1. ZrSiO4 [I41/amd], La on Zr's site next to La on Zr's site, charge -1, spin 1/2, about Cs symmetry, nucleus: Si with 4 O at 1.60 to 1.62 Å, 1.62 Å from the atom with the most spin: r²SCAN on HSE06 geometries site spin magnetisation (Voronoi-cell integration) -0.011 electrons